Compound; Space group; Case; Method; Result
NaBeP; P-6m2; Al atom occupying a Be lattice site, 8.33% Al; DFT-r2SCAN; "unit-cell parameter a 3.690 Å; cell parameter along the c axis 4.466 Å; mean distance between the dopant and its 3 nearest neighbours 2.270 Å; ΔV_atom/V_atom 1.611 %"
GeBi4Te7; P-3m1; Sr substituting for Bi (site 2 of 2), 1 in 16; r²SCAN+rVV10; "unit-cell parameter a 4.361 Å; cell parameter along the c axis 24.31 Å; mean distance between the dopant and its 6 nearest neighbours 3.241 Å; ΔV_atom/V_atom -0.384 %"